SrPtZn [Pnma] by r2SCAN meta-GGA => E_form -0.77 eV per atom
pyrochlore lutetium titanate by r2SCAN meta-GGA => atomic volume 11.4 Å³/atom
CsTl3F4 [R3m] by HSE06 hybrid DFT => calculated smallest direct gap 3.68 eV
TlAgI2 [I4/mcm] by r²SCAN+rVV10 => mass density 7.10 g cm⁻³, ΔE vs. competing phases -2 meV/atom, cohesive energy (E_coh) 2.59 eV per atom
LuAlC [Cmcm] by r²SCAN+rVV10 => magnetic moment per atom 0.00 μB per atom
ilmenite-type silver antimonate by r2SCAN meta-GGA => static dielectric constant ε0 10.4
ZrSe2S [P21/m], temperature: 300, bands: hse06, carriers: electrons, doping: 19 by strained cells' levels (r²SCAN, without spin-orbit coupling) => electron DP constant 3.7 eV
CuCrS2 [R3m] by r²SCAN+rVV10 => electron DOS mass 8.20 m_0, smallest principal value of the conduction-band effective mass tensor 1.56 m_0, m*e along the heaviest axis 32.3 m_0, splitting between the lowest and next conduction bands at the conduction band minimum 0.72 eV, hole density-of-states effective mass 1.64 m_0, effective hole mass mh* along the direction of smallest mass 0.83 m_0